Calculations on the reaction Ti-O + CH3OH → Ti-OCH3 + H-O of one molecule with one Ti-O bond in vitreous TiO2 (at the saddle point of the reaction at a single typical 1.96 Å bond, target Ti 6-fold coordinated by O, leaving O 3-fold by Ti at 99° and 102° to the bond) with r2SCAN+rVV10 (remark: a learned potential made the glass; other bonds change too; the attacked bond doesn't fully break) yield a Bader charge on Ti at the site of attack of 2.30 e, a Bader charge q(O) of the leaving atom of -1.30 e, a net atomic charge of the molecule's O from Bader analysis of -1.14 e and an atoms-in-molecules (AIM) net charge of the transferred hydrogen of 0.66 e.